First-principles data

## (100)-oriented Si0.5Ge0.5 with a bare surface (tilted dimers, p(2×2) superstructure), C atom (in CO; bonded to O, and to Si of the surface) of reacted Mo(CO)6 (split into C5MoO5 (on Ge and Si) and CO (on Si)), adsorbed at a surface density of 0.82 × 10¹⁴ per cm²
r2SCAN ΔSCF on r2SCAN+rVV10 geometries results
remark: its lab check passed, but had no case like this; one random arrangement of the alloy; other products may be lower; less sure, as electrons probably drifted into a level that the hole pulls down
C 1s BE (vs. E_vac of the adsorbate-free surface, one-point calibration to experiment): 291.58 eV

## TiI4 adsorbed on Al-terminated Al3Ti(110) precovered with 17.1 Al per nm², 1.4 nm² cell
r2SCAN+rVV10//rev-vdW-DF2 results
remark: the same calculation in rev-vdW-DF2 missed its lab check on clean surfaces; an adsorbed state may be short-lived; it may split as it lands; may include the slab's own magnetism
ΔE_ads relative to the clean surface (positive = weaker adsorption): 0.79 eV

## Sr4Ti3O10 in the Ruddlesden-Popper structure with lanthanum on strontium sites and scandium on titanium sites (2 La and 2 Sc in 2 formula units), lowest-energy configuration found, zero stress, SG P1, ideal RP-cell axes a ≤ b
PBEsol results
remark: the same calculation in PBEsol on the r2SCAN+rVV10 structure missed its lab check; the Ruddlesden-Popper cell can't hold tilts that may lower it
electronic contribution to the permittivity along a: 5.26
ion-clamped dielectric constant along b: 5.27
c-axis electronic dielectric constant: 5.14

## hydroxylated monoclinic HfO2(-111), with 2.3 terminal OH and 2.3 bridging OH per nm², band of the C-H stretch of CH2 bonded to Al and C (the higher in wavenumber of 2 such; one mode per cell) at the reacting site after the step O-H* + AlEt3 → O-AlEt2* + C2H6, 1.3 nm² cell
rev-vdW-DF2 results
remark: not checked against measurements; the product may have lower forms
IR intensity per cell with the field normal to the surface: 8.8 km/mol

## Pt (space group Fm-3m, #225), step along [010] on the (100) surface, Pt atom coordinated by 9 atoms within 3.32 Å, non-reconstructed (301) vicinal with single-height steps separating terraces of width 5.9 Å
PBEsol results
displacement u_⊥ from the bulk lattice site (normal to the vicinal plane, positive outwards): 0.09 Å
average bond length change relative to bulk: -0.1 %
occupied d-band center relative to the Fermi level: -2.72 eV

## a free-standing (10-10) film of 6 cation layers cut from wurtzite (P63mc) GaN, 2×1 cell, bare, doped with 1 Y for Ga per 33 Å² cell, dopants in the middle layers
one-shot HSE06 on r2SCAN+rVV10 orbitals and geometries results
remark: not checked against measurements
solution energy (taking up rock-salt YN and giving off wurtzite GaN): 1.418 eV per Y

## C-doped BaTiO3 perovskite (1 C replacing Ti per 8 f.u.), SG R3m, relaxed to stress = 0, a_pc ≤ b_pc ≤ c_pc, 1 domain, 0 K, const. strain
PBEsol results
remark: the same calculation in r2SCAN+rVV10 missed its lab check; functionals give different forms of the perovskite cell; the cell is polar, so this may be a frozen ferroelectric's response
lowest principal static dielectric constant: 33.1
middle eigenvalue of the static dielectric tensor: 54.1
largest eigenvalue of the static dielectric tensor: 54.1

## gaseous PtCl2(tmeda), name: dichloro(tetramethylethylenediamine)platinum
G0W0@ωB97X-D3(BJ)//ωB97X-D3(BJ) results
remark: not checked against measurements
ionization energy of occupied level 25, counted from the highest, degenerate levels grouped: 23.7 eV
ionization energy of occupied level 26, counted from the highest, degenerate levels grouped: 25.4 eV
ionization energy of occupied level 27, counted from the highest, degenerate levels grouped: 29.7 eV
ionization energy of occupied level 28, counted from the highest, degenerate levels grouped: 30.3 eV

## a-Si:H with 10 at.% H (H12Si108 model), reaction Si-H + H2S → Si-SH + H2 of one molecule with one Si-H bond, at one 1.49 Å bond picked as typical, with the attacked Si bonded to 1 H and 3 Si, and the leaving H to 1 Si, before the molecule comes
r2SCAN+rVV10 results
remark: a learned potential made the glass
QTAIM charge of the attacked Si center: 0.79 e
Bader effective charge of the departing H atom: -0.62 e

## reaction SiI2N(C(CH3)(NCH(CH3)2))(CH(CH3)2)* → iPr-amd* + SiI2* on Ni/Si-terminated NiSi(010) (axes b < a < c), iPr-amd: N,N'-diisopropylacetamidinate
rev-vdW-DF2 results
remark: this method missed its lab check
activation barrier relative to the adsorbed reactant: 0.58 eV

## H interstitial near the SiO2/GaN(1-100) interface, 1.3 Å into GaN from interface 2, bonded to 1 N in charge state +1 and to 3 Ga in charge state -1
TASK results
remark: one site in one model; shallow levels aren't counted; its depth differs with its charge
stable charge state q at E_F = E_V (GaN): 1 e
charge state with the lowest formation energy for E_F at the CBM of GaN: -1 e

## first reaction intermediate as water cleaves the Si-N bond of SiF3-NHSiH3 (a Si₃N₄ cluster model) in aqueous solution, 2 further explicit waters, in pure water, associative path; at this point: adduct
ωB97M-V/SMD//B3LYP-D4 results
Wiberg index of the scissile Si–N bond to the leaving group: 0.79
IAO charge on the central Si atom: 1.98 e
IAO charge on the leaving N: -1.20 e
Wiberg bond index of the newly formed Si–O bond: 0.54

## gas-phase ion-pair formation e⁻ + Hdmamp → (CH3)2NCHC(CH3)2OH⁺ + H⁻ + e⁻, parent molecule: 1-dimethylamino-2-methyl-2-propanol
CCSD(T)//ωB97X-D3(BJ) results
remark: not checked against measurements
thermochemical reaction threshold ΔE(0 K): 8.35 eV

## 4H-SiC, magnesium dopant on a silicon site next to a vanadium dopant on a silicon site, 4H polytype, charge 0, spin 1/2, on the hexagonal site of Si and the quasi-cubic site of Si, about C1 symmetry, nucleus: Mg with 4 C at 2.06 to 2.16 Å, part of the defect, 2.16 Å from the atom with the most spin
PBEsol on HSE06 geometries results
remark: rough, as it's sensitive to the k-mesh; the isotropic part lacks core polarization
A_iso(²⁵Mg): 3.31 MHz
b(²⁵Mg) = (A∥ − a)/2: -2.77 MHz

## ZrHfO4 (space group Pc, #7), (Al_{Hf}–F_{O}) defect complex, polar orthorhombic phase, Hf and Zr in alternate (001) planes, charge +1, spin 1/2, on the O site with 2 Hf and 1 Zr at a mean 2.11 Å, about C1 symmetry, nucleus: O with 2 Zr at 2.04 to 2.16 Å and 1 Hf at 2.05 Å, 2.7 Å from the atom with the most spin
HSE06 results
remark: a lower, rearranged state exists
¹⁷O HFC principal value A_ii (lowest in magnitude): -5.06 MHz
oxygen-17 hyperfine interaction tensor eigenvalue with the middle absolute value: -5.17 MHz
¹⁷O HFC principal value A_ii (greatest in magnitude): -26.3 MHz
core-polarisation term of the isotropic ¹⁷O HFCC: 5.62 MHz

## C (space group Fd-3m, #227), Cd_{C} center, charge 0, spin 1, about C3v symmetry, nucleus: Cd with 12 C at 1.89 to 2.57 Å, part of the defect, 1.92 Å from the atom with the most spin
r2SCAN on HSE06 geometries results
remark: the isotropic part lacks core polarization
A_iso(¹¹¹Cd): 372 MHz
¹¹¹Cd dipolar hyperfine constant A_dip (A∥ = A_iso + 2A_dip): 78.6 MHz

## diamond cubic Si (space group Fd-3m), N on Si's site next to S on Si's site, charge 0, spin 1/2, about C3v symmetry, nucleus: Si with 4 Si at 2.35 to 2.36 Å, 3.84 Å from the atom with the most spin, mean of 3 alike
r2SCAN on HSE06 geometries results
remark: the cell is far too small for this state; sensitive to the k-mesh; the isotropic part lacks core polarization
²⁹Si a_iso: -12.2 MHz
A_dip(²⁹Si) (A∥ = A_iso + 2A_dip): -0.55 MHz

## a-InGaO (In:Ga = 1:2), O atom (bonded to 3 In and 1 Ga; to 2 In and 1 Ga without the defect; 2.85 Å from the defect) at interstitial H (charge -1; as a hydroxyl; nearest metals Ga at 2.5 Å, Ga at 2.6 Å, In at 2.6 Å, Ga at 2.8 Å and In at 2.8 Å)
r2SCAN results
remark: such values missed their lab check; a learned potential made the glass; metals trap two of the electrons, and in HSE06 such forms are almost never as stable as charge +1; includes a lasting rearrangement of the glass
¹⁷O quadrupole coupling constant (C_Q): 2.85 MHz
quadrupolar asymmetry: 0.39

## interstitial H near the interface of ZrO2/SiO2 on Si(001), 1.6 Å into the amorphous ZrO2 from interface 3, the second interface of SiO2 with ZrO2, bonded to 1 O at charge +1, bonded to 2 Zr at charge -1
r2SCAN results
remark: one site in one model; shallow levels aren't counted; its depth differs with its charge
thermodynamically stable charge state with the Fermi level at the Si valence band maximum: 1 e
equilibrium defect charge for the Fermi level at E_C of Si: -1 e

## [Ba(HO2)(H2O)8]+ in water, capped square antiprismatic, singlet, ligand bound by 1 OH, protonated at coordinated O; ligand, in any protonation state: peroxide
ωB97M-V/SMD//B3LYP-D4 with no outer waters results
highest occupied molecular orbital (HOMO) energy: -9.022 eV
LUMO energy level (E_LUMO, potentially a diffuse state): 0.281 eV
solvation energy from a continuum solvent model: -380.8 kJ/mol
molecular dipole moment referenced to the center of mass: 18.76 D

## reaction NiCp(NO)* → Ni(cyclo[CCHCHCHCH])(NO)* + H* on Al/Ni-terminated NiAl(110) precovered with 6.4 CH3 per nm², lateral cell area: 0.94 nm²
RPBE//rev-vdW-DF2 results
remark: the layer rearranges into a higher form than its reference, and a lower one may exist
transition-state energy relative to the gas-phase reactant: 3.21 eV
ΔE_TS relative to the clean surface (gas-phase reference for both): 1.91 eV

## an O vacancy holding one H in amorphous In-Mg oxide (In:Mg = 5:1), mean over sites
HSE06 results
remark: a learned potential made the glass; not checked against measurements
energy of reaction per H for incorporation of H from H2 gas into the vacancy, q = 0 before and +1 after filling, E_F at CBM (negative = exothermic): -0.61 eV
energy of reaction per H for incorporation of H from H2 gas into the vacancy, q = +2 before and +1 after filling, E_F at CBM (negative = exothermic): 0.02 eV

## H-terminated GaN(0001) apart from the reaction site, reaction B(C2H5)3(g) + NH2* → NH(B(C2H5)2)* + C2H6(g) (exchange with a surface group; the two bonds swap partners) at a surface Ga atom, θ_H = 0.75 ML, neighbouring Ga site occupied by H, cell area 1.05 nm²
rev-vdW-DF2//r2SCAN+rVV10 results
remark: not checked against measurements; the surface rearranged as it relaxed
ΔE_ads before reaction (negative if bound): -0.98 eV
reaction energy from separated reactants to separated products: -0.90 eV
energy change from separated reactants to products still adsorbed on the surface: -1.32 eV
desorption energy of the gaseous product: 0.42 eV

## clean Nb(110), ordered monolayer of the carboxylic acid C11H5F17O2 (R-COOH → RCOO* + ½ H2, R = 1H,1H,2H,2H-perfluorodecyl), 2-molecule cell, 3.72 molecules/nm²
BEEF-vdW on rev-vdW-DF2 geometries results
remark: this kind of calculation missed its lab check; such changes were mostly too negative; a carboxylate has bent over, and binds through its carbon too
ΔΦ: 1.21 eV

## the reaction Al(CH3)2Cl* → Al(CH3)2* + Cl* on Al/Sc-terminated Al3Sc(111) precovered with 16.4 Al per nm², 1.16 nm² cell
harmonic transition-state theory on r2SCAN+rVV10//rev-vdW-DF2 results
remark: the same calculation in rev-vdW-DF2 missed its lab check on clean surfaces' barriers; the surface itself rearranges; an adsorbed state may be short-lived; may be too fast, as any rise to the separated fragments isn't counted
log10(k_f/s⁻¹) at 200 °C: 8.3
log10(k_f/s⁻¹) at 300 °C: 9.2
log10(k_f/s⁻¹) at 400 °C: 9.7

## hydroxylated hexagonal La2O3(0001), with 10.0 OH per nm², O atom (bonded to Mo, and to La of the surface) of intact adsorbed MoO2Cl2, coverage 0.83 per nm²
HSE06 ΔSCF on r2SCAN+rVV10 geometries results
remark: not checked against measurements; one of several forms of this termination; the surface is metastable, as it has a lower form; partly dissociated, with a bond stretched by over 18%; a bond of the surface opens; a little less sure, as it converged slowly
chemical shift ΔE_b of the oxygen 1s binding energy relative to oxygen bonded to molybdenum in MoO2Cl2 vapour: -4.21 eV

## α-Ga2O3 (R-3c) with Sn on 6.25% of the Ga sites (2.6×10²¹ cm⁻³), periodic array of neutral dopants, at the undoped r2SCAN lattice, no spin-orbit coupling
TASK on r2SCAN geometries results
remark: the same calculation in HSE06 missed its lab check
free-carrier optical mass for light polarised along c (rigid-band host, equal electron concentration): 0.567 m0
rigid-band optical mass m*_opt perpendicular to c of the undoped crystal at matched electron density: 0.526 m0

## O at an interstitial site in amorphous In-Ga-Zn oxide (In:Ga:Zn = 3:1:1 at. ratio), site hosting a peroxide (O–O) dimer at q = 0, O neighbours In at 2.23, 2.26 Å, partner O neighbours In at 2.08 Å and Ga at 2.14 Å, n-type limit with E_F at the CBM, O chemical potential from ½O2
HSE06 results
remark: a learned potential made the glass; not checked against measurements, and a related check on crystals missed; one site in one model; includes a lasting rearrangement of the glass
energy required to form the defect in charge state -2: -0.35 eV

## diamond (Fd-3m) with Bi on 1.56% of the C sites (2.8×10²¹ cm⁻³), periodic array of neutral dopants, at the undoped r2SCAN lattice, no spin-orbit coupling
r2SCAN results
remark: not checked against measurements; its carriers are neither clearly free nor bound
mean energy of the Bi s level in the conduction band (above the valence band edge): 4.19 eV
bottom of the Bi s level in the conduction band (above the valence band edge): 3.60 eV
top of the Bi s level in the conduction band (above the valence band edge): 4.43 eV
filling of the Bi s level in the conduction band: 21 %
share on Bi of the Bi s level in the conduction band: 32 %

## amorphous oxide with a metal composition of In:Ga:Zn = 2:1:2, Zn atom (bonded to 5 O at 1.98 to 2.49 Å), quenched structure 6, no defects
r2SCAN results
remark: such values missed their lab check; a learned potential made the glass
C_Q (e²qQ/h) of ⁶⁷Zn: 25.7 MHz
quadrupolar asymmetry: 0.27

## GaN (space group P63mc) doped with 1.2×10²¹ cm⁻³ Hf (2.78% of the Ga sublattice), periodic charge-neutral doping, pristine r2SCAN lattice constants, SOC not included
TASK on r2SCAN geometries results
remark: not checked against measurements
Fermi level position above the conduction band edge of the undoped host in the rigid-band approximation (RBA) at the same electron count: 1.325 eV
N(E_F) of the undoped host with rigid bands filled to the same electron concentration: 2e+21 per eV per cm³

## Ta2C (space group P-3m1, #164), Pd_{Ta} center, element-rich limits at μ_i = μ_i(pure element) or where a vacancy formation energy reaches zero, other compounds neglected
PBEsol on r2SCAN geometries results
remark: not checked against measurements
solution energy of Pd under Ta-rich conditions, relative to bulk Pd: 2.50 eV
solution energy of Pd under C-rich conditions, relative to bulk Pd: 1.50 eV